First-principles data

Calculations on an O atom (bonded to 2 In and 2 Ga; 3.12 Å from the defect) at an O vacancy (charge 0; the missing O was bonded to 2 Ga and 1 Zn; nearest metals Ga at 1.4 Å, Ga at 1.6 Å, Zn at 2.2 Å, Ga at 3.3 Å and In at 3.3 Å) in low-density amorphous InGaZnO₄ (5.24 g/cm³) with LAK on r2SCAN geometries (remark: such values missed their lab check; a learned potential made the glass) yield a ¹⁷O QCC (C_Q) of 3.52 MHz.